{"formula": "monoclinic TaVMoO8", "sg": "Cm, monoclinic", "case": "pressurized to 10 GPa", "xc": "DFT (r2SCAN)", "hole mass (harmonic mean over directions) [m_e]": 2.026}